Simulation summary

As-doped γ-InSe (space group R3m), 3.12% As on the Se sublattice, 5.3×10²⁰ cm⁻³, bulk layered crystal, periodic array of neutral dopants, site beside 3 In (in its layer's lower half, along z), at the undoped r2SCAN+rVV10 lattice, site symmetry 3m, no spin-orbit coupling by r2SCAN on r2SCAN+rVV10 geometries (remark: not checked against measurements; another form is close in energy, and other methods may prefer it) -> Fermi level below the valence band edge (undoped host with as many holes in jellium) 0.311 eV
Cd-doped BAs (F-43m, 6.25% of B sites substituted, 2.3×10²¹ cm⁻³), periodic array of neutral dopants, at the undoped r2SCAN lattice, no spin-orbit coupling by TASK on r2SCAN geometries (remark: not checked against measurements) -> Fermi level below the valence band edge (undoped host with as many holes in rigid bands) 0.669 eV, density of states at the Fermi level (undoped host with as many holes in rigid bands) 5.8e+21 per eV per cm³